1. Al3Ga3N5P in P1: HSE density 4.454 g/cm³, mean distance to the nearest neighbour 1.944 Å, lattice constant a 5.634 Å, lattice constant b 5.655 Å, lattice constant c 6.189 Å, mean distance from Al to its 3 nearest neighbours 1.902 Å
2. GeTe4Ti in Cmc2_1, two-dimensional (2D) nanosheet, 1 layer: rVV10 hole mass (harmonic mean over directions) 0.176 m_e
3. ScTi3 in Pmmn: LDA (remark: doubtful: it includes the strain energy of another functional's geometry) energy of formation 0.1 eV per atom
4. Al3Nb2Pd in P6_3/mmc, (10-10) face, 4.5 Å film: MACE-MPA-0 (machine-learned potential) surface energy 1.8 J/m²